DFT results

HSE06 gives ScGaO3 (P63/mmc) a length of lattice vector a of 3.284 Å, a c of 11.76 Å, a crystallographic density D$_{x}$ of 4.920 g/cc, an average distance from each atom to its closest neighbor of 1.967 Å and an average distance from Sc to its 6 nearest neighbors of 2.137 Å. rev-vdW-DF2 predicts that the Al$_\text{Si}$ defect in SiSTe (No. 2) (1 of 12 replaced) has a length of lattice vector a of 6.700 Å, a b-axis lattice constant of 7.200 Å, a c of 7.720 Å, a ⟨d⟩ from the doped site to its 2 NNs of 2.271 Å and a relative change in mean atomic volume of -1.398 %.